DFT results

compound & space group & case & theory & vacuum work function [eV] & observed \\
\hline
orthorhombic V$_{2}$Al$_{5}$Ge$_{5}$(021) slab & Cmcm & half a plane of Ge termination above Al & r2SCAN & 4.6 & - \\
tetragonal UFeGa$_{5}$(100) slab & P4/mmm & UFeGa$_{2}$ termination above 3 Ga & r2SCAN & 3.9 & - \\
tetragonal In$_{4}$GeS$_{3}$(100) slab & I4/mmm & In$_{4}$GeS$_{3}$ termination above In$_{4}$GeS$_{3}$ & r2SCAN & 4.2 & - \\
tetragonal Cu$_{2}$FeSnS$_{4}$(110) slab & P-42m & half a plane of Cu termination above S & r2SCAN & 5.4 & - \\
tetragonal Ca$_{5}$Ag$_{2}$Ga(001) slab & I4/mcm & half a plane of Ga termination above 2 Ca & r2SCAN & 3.3 & - \\
tetragonal Sr$_{2}$NiPt$_{3}$Al$_{4}$(101) slab & P-4m2 & NiAl termination above PtAl & r2SCAN & 4.4 & - \\
triclinic Nb$_{3}$S$_{5}$(01-1) slab & P1 & 5 S termination above 5 Nb, 5 S and Nb & r2SCAN & 6.1 & - \\
rhombohedral Cu$_{2}$Cr$_{3}$GeS$_{8}$(01-12) slab & R-3m & half a plane of Cu termination above CrGeS$_{4}$ & r2SCAN & 5.8 & - \\
triclinic Ca$_{8}$Al$_{3}$(1-10) slab & P-1 & Ca termination above Ca and Ca & r2SCAN & 3.1 & - \\
Pt2Si & I4/mmm & (112) surface, ending in Pt2Si over Pt2Si & r2SCAN & 5.2 & Pt2Si (I4/mmm): work function = 5.6 eV (approximate mid-value of reported values) \\
trigonal MnCo$_{3}$Ga$_{2}$(0001) slab & P-3m1 & Ga termination above Co and Ga & r2SCAN & 4.9 & - \\
cubic Ti$_{7}$SiN$_{8}$(100) slab & Fm-3m & Ti$_{3}$SiN$_{4}$ termination above N & r2SCAN & 3.0 & - \\
rhombohedral V$_{5}$Al$_{2}$C$_{3}$(10-11) slab & R-3m & Al termination above V, V, C, C and V & r2SCAN & 4.3 & - \\
monoclinic SbTe$_{2}$Se$_{6}$(40-1) slab & C2/m & Se termination above Te, Se, Se and Sb & r2SCAN+rVV10 & 5.4 & - \\
tetragonal Th$_{2}$Ag(110) slab & I4/mcm & 2 Th termination above Th & r2SCAN & 3.0 & - \\
orthorhombic YNiGa$_{4}$(112) slab & Cmcm & Ga termination above Ni & r2SCAN & 4.2 & - \\